Calculations on Sc5Rh2 in C2/c, #15 with r²SCAN yield a total magnetic moment per atom of 0.0 μ_B/atom.
Calculations on Sr8SiTe5Br2 in I4/mmm, #139 with HSE06 yield a calculated energy gap of 0.5 eV.
Calculations on PbCu16Hg8Si7Te32 in P-42m with HSEsol yield a total magnetic moment per atom of 0.0 μ_B/atom.
Calculations on nickel replacing titanium in ZnGaAlTiN4 in Pc, #7 with the study of a defect in HSE06 (with r2SCAN's lattice and size correction) yield a donor level below the CBM (HSE06) of 3.97 eV, a HSE06 defect acceptor level above the VBM of 0.84 eV and a deepest defect energy level above the VBM or below the CBM, whichever is closer (DFT-HSE06) of 1.64 eV.
Calculations on Ba4GeO3 in P21/m, #11 with r²SCAN yield an enthalpy of formation of -2.2 eV per atom.
With r2SCAN+rVV10, we obtain for PoO(TeO3) in Ima2, #46 a calculated density of 6.93 g/cc, an energy above the lowest-energy combination of other phases of 14 meV per atom and a cohesive energy E_c of 3.85 eV per atom.
Calculations on BiAlO3 in Pnma, #62 with HSE06 yield an enthalpy of formation of -2.1 eV per atom.
With r²SCAN, we obtain for BaLaGaTaN3 in Cmcm, #63 a mean atomic volume of 19 Å³ per atom.
Calculations on BaH2S4 in P21, #4 with rev-vdW-DF2 yield a total magnetic moment per atom of 0.0 μ_B/atom.
With r2SCAN+rVV10, we obtain for ScSbO4 in Pnc2, #30 an electron effective mass for density of states calculations of 0.55 m0, a hole DOS mass of 6.98 m0, a minimum energy separation to the next conduction band for states near the CBM of 2.08 eV, an electron effective mass in the lightest direction of 0.44 m0, an effective electron mass m_n* in the direction of largest mass of 0.86 m0 and an abs(E_c↑ − E_c↓) of 0.00 eV.
Calculations on Zr5Ge4 in R3, #146 with r²SCAN yield a K_0 of 120 GPa.
With HSE06, we obtain for LaZn3N3 in P63/mmc, #194 a mean atomic volume of 13 Å³ per atom.
Calculations on ordered NiGe0.125Si0.875 (01-1) in P-1, #2 (no spin) with r²SCAN yield a surface formation energy of 1.8 J/m².
With r²SCAN, we obtain for MgZnAlO2(BO3) in Pbam, #55 a total magnetic moment per atom of 0.0 μ_B/atom.
With r²SCAN, we obtain for Pt2CuAl in I4/mmm a total magnetic moment per atom of 0.0 μ_B/atom.
Calculations on HfZr2TiSi6Se2 in Amm2 with r²SCAN yield a calculated density of 5.99 g/cc, an energy above the lowest-energy combination of other phases of 5 meV per atom, a cohesive energy E_c of 5.50 eV per atom and an electronic DOS g(E_F) of 0.16 per eV per atom.